DFT results

Crystal	Space group	Method	Result
WTi₂B₆	P6/mmm	PBE	cell volume per atom 8.6 A^3/atom
Cu₆NaCsS₄	Cm	r2SCAN	calculated lowest direct bandgap 0.77 eV
La2IrAs2	P63/mmc	r2SCAN	ρ 8.18 g/cm^3; decomposition energy (negative if stable) 97 meV/atom; crystal binding energy relative to isolated atoms 5.52 eV per atom; DOS at the Fermi level 0.53 per eV per atom
InNiF₃	Pm-3m	r2SCAN+U	ρ 5.63 g/cm^3; decomposition energy (negative if stable) 193 meV/atom
CuFe(CO3)2	P-1	r2SCAN	E_f -1.32 eV per atom
BiCaNa	F-43m	r2SCAN+rVV10	calculated bandgap 1.55 eV
RaAg₂GeS₄	I-42m	PBEsol	cell volume per atom 23.5 A^3/atom
LuPbO₂F	P2₁/c	r2SCAN+rVV10	ρ 9.07 g/cm^3; decomposition energy (negative if stable) 23 meV/atom; crystal binding energy relative to isolated atoms 5.86 eV per atom